Task: estimate the r2SCAN result for ScSeS(001) (C2/m) (d$_{slab}$ = 15.1 Å).
Answer: E$_{vac}$ − E$_{CBM}$ 4.32 eV

Task: estimate the PBEsol result for the (100) surface of Rb2PdH4 (I4/mmm) (12.0 Å film).
Answer: E$_{vac}$ − E$_{CBM}$ 2.11 eV